According to PBEsol on HSE06 geometries, Hf-site Zr (ZrHf) in monoclinic HfO2 (charge -1, spin 1/2, about C1 symmetry, nucleus: Hf with 7 O at 2.03 to 2.24 Å, 3.34 Å from the atom with the most spin) (remark: hardly checked against measurements for such a metal; the orbital term is left out, and may be large; the isotropic part lacks core polarization) has an isotropic ¹⁷⁷Hf hyperfine coupling a of -4.30 MHz and an axial ¹⁷⁷Hf hyperfine coupling b (A∥ = a + 2b) of 1.65 MHz.